formula; system; functional; remark; result
reaction Mo(PhEt)2* → Mo(cyclo[C(CHCH3)CHCHCHCHCH])(PhEt)* + H* on Mo(110) precovered with 9.1 NH per nm²; 1.75 nm² cell, PhEt: ethylbenzene; harmonic transition-state theory on r²SCAN+rVV10//rev-vdW-DF2; "the same calculation in rev-vdW-DF2 missed its lab check on clean surfaces' barriers; the layer rearranges into a higher form than its reference, and a lower one may exist; any barrier to entering the layer is left out; may be too fast, as any rise to the separated fragments isn't counted"; log₁₀ of the reaction probability per gas-surface collision at 300 °C, without blocking by the layer 0.0
reaction Ru(tmm)(CO)3* → Ru(CH2C(CH)CH2)(CO)3* + H* on Ru(0001) precovered with 7.5 H per nm²; 1.59 nm² cell, tmm: trimethylenemethane; harmonic transition-state theory on r²SCAN+rVV10//rev-vdW-DF2; "the same calculation in rev-vdW-DF2 missed its lab check on clean surfaces' barriers; may be too fast, as any rise to the separated fragments isn't counted"; log₁₀ of the reaction probability per gas-surface collision at 300 °C, without blocking by the layer 0.0
reaction CuCl* → Cu* + Cl* on Al-terminated θ-CuAl2(001) precovered with 15.7 Al per nm²; lateral cell area: 1.46 nm²; harmonic transition-state theory on rev-vdW-DF2; "this method missed its lab check on clean surfaces' barriers; the surface itself rearranges"; log10 of the reaction probability per gas-surface collision at 300 °C 0.0
reaction Rh(cod)(Cp)* → Rh(cyclo[CCHCHCHCH])(cod)* + H* on Rh(111) precovered with 1.3 (Cp) per nm²; 1.57 nm² cell, cod: 1,5-cyclooctadiene; harmonic transition-state theory on r²SCAN+rVV10//rev-vdW-DF2; "the same calculation in rev-vdW-DF2 missed its lab check on clean surfaces' barriers; any barrier to entering the layer is left out; the slab's lower magnetic state isn't used; may be too fast, as any rise to the separated fragments isn't counted"; log₁₀ of the reaction probability per gas-surface collision at 300 °C, without blocking by the layer 0.0
the reaction H2* → 2 H* on Si-terminated tetragonal MoSi2(112) precovered with 16.9 F per nm²; 1.24 nm² cell; harmonic transition-state theory on rev-vdW-DF2; "this method missed its lab check on clean surfaces' barriers; the barrier may be too high, as the path starts above the reactants' lowest state; the surface itself rearranges; the layer rearranges into a higher form than its reference, and a lower one may exist; may include a further rebuilding of the surface; the saddle is mainly another motion than the bond's breaking"; log₁₀ of the reaction probability per gas-surface collision at 300 °C, without blocking by the layer -12.5
elementary step C₂H₂* → CHC* + H* at the Hf/N-terminated (100) surface of HfN; -; harmonic transition-state theory on optB88-vdW//rev-vdW-DF2; the same calculation in rev-vdW-DF2 missed its lab check on barriers; log10 of the reaction probability per gas-surface collision at 300 °C 0.0